Calculated properties

We ran PBE0 on BiAg₂ScS₄ in P2/m, No. 10 and found that its calculated lowest direct band-gap energy E_dir is 2.928 eV and its median optical transition energy is 5.304 eV.

When Ga3PAs2 in P-3m1 is calculated with PET-OMat-S (machine-learned potential), the formation energy per atom is -0.02 eV per atom.